According to RPBE, neutral Si on the Ge site (Si_Ge) (site 3 of 6) in ordered Ge0.75Si0.25 (P3m1) (supercell size: 32 atoms) has a calculated widest DOS gap near the Fermi level EF of 0.353 eV and a calculated electronic gap between occupied and empty levels of 0.353 eV.
According to HSE03, epsilon-iron monosilicide has a calculated widest DOS gap near the Fermi level EF of 1.179 eV and a calculated electronic gap between occupied and empty levels of 1.179 eV. In experiments on it, the band gap is 0.05 eV (B20 (ε)).
According to B3LYP, scandium aluminate (ScAlO3) (R3) has a calculated widest DOS gap near the Fermi level EF of 6.644 eV and a calculated electronic gap between occupied and empty levels of 6.644 eV.
According to PBE0@PBE, As substituting for N (As_N) in cubic gallium nitride (1 of 27 replaced) has a calculated widest DOS gap near the Fermi level EF of 2.583 eV and a calculated electronic gap between occupied and empty levels of 2.583 eV. Measurements on undoped GaN (zincblende, F-43m) find a band gap of 3.23 eV (direct, modulated photoreflectance).
According to DFT (r2SCAN), a neutral N vacancy (V_N) (next to 3 Al, 2 Sc and 1 Y) in yttrium scandium aluminum nitride (YScAlN3) (P1) (supercell size: 24 atoms) has a calculated widest DOS gap near the Fermi level EF of 0.590 eV and a calculated electronic gap between occupied and empty levels of 0.000 eV.
At the DFT (r2SCAN) level, P substituting for S (P_S) in a sheet of indium monosulfide (InS) (dopant: P, 5.56%) shows a calculated widest DOS gap near the Fermi level EF of 1.287 eV and a calculated electronic gap between occupied and empty levels of 0.651 eV.
At the B3LYP level, a neutral O vacancy (V_O) (site 2 of 3) in magnesium titanate (MgTiO3) (P-1) (supercell size: 30 atoms) shows a calculated widest DOS gap near the Fermi level EF of 3.481 eV and a calculated electronic gap between occupied and empty levels of 1.931 eV. In experiments on undoped MgTiO3 (R-3), the band gap is 3.7 eV (298 K).
According to hybrid DFT (HSE06), In substituting for Hf (In_Hf) (site 2 of 2) in ordered Hf0.75Zr0.25O2 (Pmm2) (1 of 6 replaced) has a calculated widest DOS gap near the Fermi level EF of 5.139 eV and a calculated electronic gap between occupied and empty levels of 0.000 eV.